DFT results

1. cubic Y2O3 (space group Ia-3), Hf on Y's site next to N on O's site, charge +1, spin 1/2, on the Y site with 6 O at a mean 2.28 Å, about C1 symmetry, nucleus: Y with 5 O at 2.24 to 2.33 Å and 1 N at 2.40 Å, 2.4 Å from the atom with the most spin: r2SCAN on HSE06 geometries (remark: the isotropic part lacks core polarization) isotropic ⁸⁹Y hyperfine coupling a 6.47 MHz, axial ⁸⁹Y hyperfine coupling b (A∥ = a + 2b) -0.31 MHz